[r2SCAN] PtSiSb (Pbca, orthorhombic): electron m* (∥ a) = 0.39 m0, effective electron mass in the b direction = 0.71 m0, electron effective mass along the c axis = 1.5 m0
[r2SCAN+rVV10] AgGa2AsSe2 (I-4m2, tetragonal): electron effective mass in the ab plane = 0.065 m0, electron effective mass along the c axis = 0.13 m0
[r2SCAN] Si (Cmcm): electron effective mass along the c axis = 0.73 m0, electron m* (∥ a) = 0.90 m0, effective electron mass in the b direction = 1.8 m0; vs observed: Si (phase not stated): electron mass 0.19 m_e (lowest value of the anisotropic mass), electron mass 0.19 m_e (light electrons (smaller of two masses))
[r2SCAN+rVV10] C4H6B12Cs2I12N2 (C2/m, monoclinic): electron effective mass at 14° from c* = 0.48 m0, effective electron mass in the b direction = 0.56 m0, electron effective mass me* at 14° from a = 0.96 m0